With DFT (PBEsol), we obtain for AlZnBO4 [#62] a V/N of 8.8 A^3/atom.

Calculations on GaZnGeN3 [#4] (temperature: 300) with HSE06 hybrid DFT yield a c-axis κl at T = 300 K obtained by solving the BTE at the HSE06 level of 74.48 W m-1 K-1.

Calculations on AgBS2 [#122] (carriers: both) with PBEsol, with HSE06's band energies yield an acoustic-mode share of the resistance to electron transport, to the nearest 5 percent of 20 %, a conduction-band density-of-states mass from the HSE06 band structure of 0.36 m₀, a hole mobility along the highest-mobility axis (full matrix elements) of 41 cm²/(V s), a basal-plane hole mobility (tetragonal, trigonal or hexagonal crystal) of 41 cm²/(V s), a μh along c (tetragonal, trigonal or hexagonal) of 27 cm²/(V s) and a product of the hole mobility and the 3/2 power of the relative DOS effective mass of 220 cm²/(V s).

With Boltzmann equation in PET-MAD, on a structure that the potential relaxed and DFT didn't, we obtain for VO5As [#85] (temperature: 300) a ratio of coherences' conductivity κC to total lattice thermal conductivity at 300 K (Boltzmann equation, machine-learned force field) of 3.71 %, a MLIP-BTE ratio of four-phonon to total scattering for heat-conducting modes at T = 300 K of 6.5 %, a MLIP-BTE mean free path Λ50 at 50% thermal conductivity accumulation at 300 K of 36.5 nm, a lattice thermal conductivity along the a axis at 300 K from the Boltzmann transport equation with a machine learning interatomic potential of 10.80 W m-1 K-1, a κph,b (300 K, MLIP + BTE) of 10.80 W m-1 K-1 and a phonon thermal conductivity along the c axis at 300 K from the BTE with an ML potential of 2.99 W m-1 K-1.

With Boltzmann equation in PET-OMat, on a structure that the potential relaxed and DFT didn't, we obtain for FeGeO4H [#6] (temperature: 300, grain: 20) a mean phonon thermal conductivity κph at 300 K from the Peierls-Boltzmann equation with a learned interatomic potential of 15.03 W m-1 K-1, a maximum directional lattice thermal conductivity κ_lat at T = 300 K (BTE with MLIP force constants) of 21.67 W m-1 K-1, a lowest directional lattice thermal conductivity at 300 K from the Boltzmann transport equation with a machine-learning interatomic potential of 10.41 W m-1 K-1, a ratio of maximum to minimum directional lattice thermal conductivity at 300 K from the Boltzmann transport equation with a machine learning interatomic potential of 2.08, an average isotopically pure lattice thermal conductivity at 300 K (BTE, machine-learning potential) of 15.30 W m-1 K-1 and a MLIP-BTE average phonon linewidth normalized by frequency at 300 K of 1.46 %.

Calculations on Li5Te4F [#82] with r2SCAN+rVV10 yield a transport spin polarization (negative if minority spins dominate) of 0.00 %, a root-mean-square band velocity at EF of 6.72 10⁵ m/s, a minimum directional plasma frequency of 1.00 eV, a ρλ product of 21.1 10⁻¹⁶ Ω m², a resistivity × electron MFP, best axis of 8.2 10⁻¹⁶ Ω m² and a resistivity times electron mean free path along the axis where the product is largest of 97.7 10⁻¹⁶ Ω m².

With r2SCAN meta-GGA, we obtain for Ti2Mg3Lu2GeO12 [#142] a ρ of 5.71 g cm⁻³, a ΔE vs. competing phases of 52 meV atom⁻¹ and an atomisation energy per atom of 6.19 eV/atom.

Calculations on MnSiN2 [#122] (temperature: 300) with r2SCAN meta-GGA yield a fractional four-phonon contribution to the inverse lifetime of heat-carrying phonons at 300 K from Boltzmann transport theory at the r2SCAN level of 5.0 % and a cutoff MFP giving half of the total lattice thermal conductivity at 300 K by the BTE with the r2SCAN meta-GGA of 397.0 nm.

With r2SCAN+U, we obtain for CuB2O4 [#122] a bulk modulus of 190 GPa.

With HSE06 hybrid DFT, we obtain for AlMgKP2 [#156] a calculated smallest direct band-gap energy Eg,dir of 2.11 eV, a ρ of 2.17 g cm⁻³ and a ΔE vs. competing phases of 51 meV atom⁻¹.

With r2SCAN+rVV10, we obtain for Sc2SeS2 [#71] a modulus of rigidity (G) of 39 GPa and a modulus of elasticity of 97 GPa.

With r2SCAN+rVV10, we obtain for an Al3CuO2N2(01-13) slab [#164] a surface formation energy of 1.76 J/m^2.